{"formula": "bare a-Al2O3", "case": "bis(ethylcyclopentadienyl)ruthenium adsorbed, 1.11 nm² cell", "xc": "r²SCAN+rVV10", "remark": "includes a rearrangement of the surface; one patch of a glass that a learned potential made", "molecular adsorption energy (negative if bound) [eV]": -1.63}
{"formula": "amorphous 3:1:2 indium-gallium-zinc oxide", "case": "O atom (bonded to 2 Ga and 1 Zn; 2.99 Å from the defect) at an O vacancy holding one H (charge +1; as H on metal; the missing O was bonded to 2 In and 2 Zn; nearest metals Zn at 1.8 Å, In at 2.1 Å, In at 2.5 Å, Zn at 2.6 Å and In at 3.1 Å)", "xc": "HSE06 on r²SCAN geometries", "remark": "such values missed their lab check; a learned potential made the glass", "quadrupole coupling C_Q of ¹⁷O [MHz]": 5.50}
{"formula": "α-quartz SiO2", "case": "Sb_Si, in its lowest form at each charge", "xc": "DD-r²SCAN", "remark": "not checked against measurements", "relaxation volume (charge -1, Fermi level at the valence band top) [Å³]": 31.5, "relaxation volume (charge -1, Fermi level at the conduction band bottom) [Å³]": 10.9, "slope of the formation energy with tensile biaxial strain in the (001) plane (charge -1, Fermi level at the valence band top) [meV/%]": -90, "slope of the formation energy with tensile strain under uniaxial stress along [100] (charge -1, Fermi level at the valence band top, minimum over orientations) [meV/%]": -40, "slope of the formation energy with tensile strain under uniaxial stress along [100] (charge -1, Fermi level at the valence band top, maximum over orientations) [meV/%]": -37}
{"formula": "Si vacancy on Si-terminated fluorite CoSi2(111)", "case": "ideal cut, lowest-energy termination", "xc": "DFT-PBEsol", "remark": "not checked against measurements; this ideal face wouldn't be stable in equilibrium", "effective formation energy (against the bulk, stoichiometric crystal at 300 °C) [eV]": 1.46}